Computed values

SevenNet-0+D3(BJ) (machine-learned potential) predicts that ZrSnS₄ (P2/m) has a shear modulus (Hill average) of 17.68 GPa, a Young's modulus (Hill average) of 45.23 GPa and a Poisson's ratio (Hill average) of 0.279.
r²SCAN predicts that the (100) facet of tungsten phosphide (WP) (I4₁md) (8.0 Å thick) has a density of states within about 0.2 eV of the Fermi level of 0.427 states/eV per atom.
PW91 gives a neutral selenium-on-lead antisite defect (next to 5 S and 1 Se) in Pb₃S₂Se (P1̄) (36-atom cell, chemical potentials of the pure elements) (remark: doubtful: it includes the strain energy of another functional's geometry) a formation energy of 2.66 eV.
r2SCAN+D3(BJ) predicts that Pu2C3-type lanthanum sesquicarbide has a density of states within about 0.4 eV of the Fermi level of 0.610 states/eV per atom.